With r2SCAN+rVV10, averaged at 300 K, we obtain for Ag3InF6 (P21/c) an avg. mh* of 18.24 m₀.